{"compound": "fluorinated monoclinic HfO2(-111) surface (18.3 F/nm²)", "system": "C atom (bonded to 3 H and O) of intact adsorbed MeOH, coverage 0.76 per nm²", "method": "HSE06 ΔSCF on r2SCAN+rVV10 geometries", "remark": "not checked against measurements; the surface is metastable, as it has a lower form; a bond of the surface opens", "shift in carbon 1s binding energy from that of C bonded to 3 H and O in methanol vapor [eV]": 0.52}
{"compound": "OH-terminated α-cristobalite SiO2(101) bearing 4.9 single Si–OH groups per square nanometer", "system": "C atom (in C9H23HfN2O; bonded to H, O and 2 C) of the adsorbed product of the step O-Hf(NEtMe)3* + iPrOH → O-Hf(NEtMe)2(OiPr)* + HNEtMe (earlier: Hf(NEtMe)4 binds at O-H and loses NEtMe as HNEtMe), coverage 0.61 per nm²", "method": "HSE06 ΔSCF on r2SCAN+rVV10 geometries", "remark": "not checked against measurements; the product may have lower forms", "core-level C 1s binding-energy shift (relative to C bonded to H, O and 2 C in gaseous iPrOH) [eV]": -0.50}
{"compound": "bare Mo(110)", "system": "C atom (bonded to 2 H and 2 C) of intact adsorbed butanal, coverage 0.89 per nm²", "method": "RPBE ΔSCF on r2SCAN+rVV10 geometries", "remark": "not checked against measurements", "core-level C 1s binding-energy shift (relative to C bonded to 2 H and 2 C in gaseous butanal, 1.52 and 1.52 Å from its heavy neighbours, after adding the adsorbate-free surface's work function) [eV]": -1.30}
{"compound": "Ru(0001) surface with a monolayer of hydrogen adsorbed at fcc hollow sites", "system": "C atom (bonded to 3 H, and to 3 Ru of the surface) of intact adsorbed CH2, coverage 0.99 per nm²", "method": "r2SCAN ΔSCF on r2SCAN+rVV10 geometries", "remark": "not checked against measurements; a bond of the surface opens", "C 1s chemical shift from carbon bonded to 4 H in the free CH4 molecule, vacuum-referenced by adding the adsorbate-free surface's work function [eV]": -1.95, "initial-state component of the C 1s XPS chemical shift with respect to C coordinated by 4 H in gaseous CH4, after addition of the adsorbate-free substrate's work function [eV]": 2.19, "core-hole screening part of ΔEB(C 1s) relative to C coordinated by 4 H in CH4(g), with the adsorbate-free work function Φ added [eV]": -4.14}
{"compound": "clean α-Al2O3(0001)", "system": "C atom (in C5HF6O2; bonded to 3 F and C; one of 2 alike) of reacted hexafluoroacetylacetone (enol) (split into C5HF6O2 (on Al) and H (on O)), coverage 0.73 per nm²", "method": "r2SCAN ΔSCF on r2SCAN+rVV10 geometries", "remark": "not checked against measurements; other products may be lower; less sure, as electrons probably drifted into a level that the hole pulls down", "C 1s CLS (reference: C in gas-phase Hhfac, bonded to 3 F and C, heavy-neighbour distances 1.32, 1.34, 1.35, 1.54 Å) [eV]": -0.71, "final-state (screening) part of the C 1s shift (relative to C bonded to 3 F and C in gaseous Hhfac, 1.32, 1.34, 1.35 and 1.54 Å from its heavy neighbours) [eV]": -0.89}
{"compound": "dimerized Si(100) (2×1) with a monolayer of F, one on each dimer atom", "system": "C atom (in C5H13AlO; bonded to 3 H and C; one of 2 alike) of reacted AlMe2(OiPr) (turned into C5H13AlFO (with F from the slab, on Si)), coverage 0.85 per nm²", "method": "HSE06 ΔSCF on r2SCAN+rVV10 geometries", "remark": "not checked against measurements; other products may be lower", "carbon 1s core-electron binding energy shift (ΔCEBE) relative to C bonded to 3 H and one C in gaseous (CH3)2AlOCH(CH3)2 [eV]": 0.52}
{"compound": "pristine W(110)", "system": "C atom (bonded to 2 C and N, and to W of the surface) of intact adsorbed aniline, coverage 0.88 per nm²", "method": "r2SCAN ΔSCF on r2SCAN+rVV10 geometries", "remark": "not checked against measurements", "core-level C 1s binding-energy shift (relative to C bonded to N and 2 C in gaseous aniline, after adding the adsorbate-free surface's work function) [eV]": -0.62, "initial-state part of the C 1s shift (relative to C bonded to N and 2 C in gaseous aniline, after adding the adsorbate-free surface's work function) [eV]": 2.42, "final-state (screening) part of the C 1s shift (relative to C bonded to N and 2 C in gaseous aniline, after adding the adsorbate-free surface's work function) [eV]": -3.04}
{"compound": "pristine AlN(10-10)", "system": "C atom (in CH3In; bonded to 3 H and In) of reacted InMe3 (split into CH3In (on N) and 2 × CH3 (on Al)), coverage 1.08 per nm²", "method": "PBEsol ΔSCF on r2SCAN+rVV10 geometries", "remark": "not checked against measurements; other products may be lower", "ΔBE(C 1s) vs. C bonded to 3 H and In in InMe3(g) [eV]": 0.10}
{"compound": "bare NiSi (010) substrate (Pnma axes, b < a, c)", "system": "C atom (in C4H10AlO; bonded to 3 H and C; one of 2 alike) of reacted AlMe2(OiPr) (split into C4H10AlO (on Ni and Si) and CH3 (on Si)), coverage 0.44 per nm²", "method": "RPBE ΔSCF on r2SCAN+rVV10 geometries", "remark": "not checked against measurements; the thin slab distorts; the surface is metastable, as it has a lower form; other products may be lower", "core-level C 1s binding-energy shift (relative to C bonded to 3 H and C in gaseous AlMe2(OiPr), after adding the adsorbate-free surface's work function) [eV]": -0.71}